## TaAgAl (space group P4/nmm), (0 0 1) surface plane
RPBE results
adsorption energy of O by RPBE: 1.53 eV

## Ti$_{9}$Au$_{2}$Si$_{2}$C$_{4}$N$_{2}$ (space group R$\bar{3}$m), (0001) surface plane, slab: large
RPBE results
adsorption energy of O by RPBE: 2.50 eV

## ThMn12-type DyTiFe$_{11}$ (space group Imm2), (0 1 1) surface plane
RPBE results
adsorption energy of O by RPBE: -1.61 eV
adsorption energy of C by RPBE: 1.86 eV
adsorption energy of C less that of O by RPBE: 3.47 eV

## Ni$_{2}$Cu$_{10}$AgAu$_{11}$ (space group P4/mmm), (0 0 1) surface plane, slab: large
RPBE results
adsorption energy of O by RPBE: 2.67 eV
adsorption energy of OOH by RPBE: 4.49 eV
adsorption energy of O less that of OOH by RPBE: -1.82 eV

## Co5Pt4 (space group Cmcm), (001) surface, slab: large
RPBE results
adsorption energy of O by RPBE: 1.64 eV

## Ni$_{3}$Rh$_{2}$Pt$_{4}$Ag$_{2}$ (space group R$\bar{3}$m), (0001) surface plane, slab: large
RPBE results
adsorption energy of O by RPBE: 2.48 eV
adsorption energy of OOH by RPBE: 4.42 eV
adsorption energy of O less that of OOH by RPBE: -1.93 eV

## ScZrCu2As3 (space group R3m), (0001) surface
RPBE results
adsorption energy of O by RPBE: 1.70 eV
adsorption energy of OOH by RPBE: 4.14 eV
adsorption energy of O less that of OOH by RPBE: -2.45 eV